Mg2AsPS6 (R3) / HSE06+D3(BJ) / formation energy -0.89 eV per atom
RuZn2Ga (P63/mmc) / HSE06 hybrid DFT / formation energy -0.17 eV per atom
TaIr (Cmmm) / DFT (PBEsol) / formation energy -0.54 eV per atom
In2S2Te (R3m) / RPA@r²SCAN / formation energy -0.57 eV per atom
CaPdZn (Imma) / rev-vdW-DF2 (remark: doubtful: it includes the strain energy of another functional's geometry) / formation energy -0.61 eV per atom
Al1 Mg1 Si2 Y1 (P3m1) / DFT (PBEsol) / formation energy -0.39 eV per atom
Al3 Nb2 (P4/m) / r2SCAN meta-GGA / formation energy -0.39 eV per atom
Ni1 Ru1 Si2 (Cm) / optB88-vdW (remark: doubtful: it includes the strain energy of another functional's geometry) / formation energy -0.37 eV per atom
Cs1 Li2 Rb1 S4 Zn2 (C2) / r²SCAN+SOC / formation energy -1.30 eV per atom
Ge1 Mg2 S4 (I4̄2m) / HSE06 hybrid DFT (remark: doubtful: it includes the strain energy of another functional's geometry) / formation energy -1.07 eV per atom
Ba1 Ca2 La1 (P4/mmm) / DFT-LDA (remark: doubtful: it includes the strain energy of another functional's geometry) / formation energy 0.09 eV per atom
Cu1 Zn1 Zr1 (P6̄m2) / MACE-MPA-0 (machine-learned potential) / formation energy -0.23 eV per atom
Ta8Co3Si (P422) / r2SCAN meta-GGA / formation energy -0.30 eV per atom
Ge1 Pd1 Zr1 (P6̄m2) / HSE06 hybrid DFT (remark: doubtful: it includes the strain energy of another functional's geometry) / formation energy -0.95 eV per atom
As1 Bi1 K2 Li4 (Pmm2) / DFT (PBEsol) / formation energy -0.53 eV per atom
As5 In7 P2 (R3m) / PET-OMAD-S (machine-learned potential) / formation energy -0.19 eV per atom
NaSrLaBr6 (P3) / DFT (PBEsol) / formation energy -2.12 eV per atom
Y2CuNi (P4/mmm) / rev-vdW-DF2 / formation energy -0.35 eV per atom
In1 S3 Sn1 (P3̄1m) / r²SCAN+D3(BJ) / formation energy -0.56 eV per atom
Li6PO5F (F-43m) / SOGGA / formation energy -2.26 eV per atom
Ag1 Mo6 Pt1 (Pm3̄) / PET-OMAD-S (machine-learned potential) / formation energy 0.12 eV per atom
Al2 Ga2 P3 Sb1 (C2) / r2SCAN meta-GGA / formation energy -0.49 eV per atom
Ca5 Mg1 Te6 (P31m) / DFT-LDA (remark: doubtful: it includes the strain energy of another functional's geometry) / formation energy -1.38 eV per atom
TiCu2Al (Fm-3m) / r²SCAN+SOC / formation energy -0.34 eV per atom
RbKLiTiOF5 (Imm2) / r2SCAN meta-GGA / formation energy -3.32 eV per atom
I1 Na2 O6 Sc1 (R3̄) / SOGGA / formation energy -1.76 eV per atom
Cd1 Lu1 O1 P1 (R3̄m) / r2SCAN meta-GGA / formation energy -1.85 eV per atom
La1 Si6 Y2 (P6/mmm) / AM05+SOC (remark: doubtful: it includes the strain energy of another functional's geometry) / formation energy -0.65 eV per atom
B6 Mg1 Ti2 (P6/mmm) / r2SCAN meta-GGA / formation energy -0.76 eV per atom
B1 Co2 Si1 Y1 (I4mm) / r²SCAN+rVV10 / formation energy -0.60 eV per atom
Cu2 In1 Mg1 (Fm3̄m) / mBEEF / formation energy -0.16 eV per atom
Zn2SeTe (P4/mmm) / vdW-DF2 / formation energy -0.33 eV per atom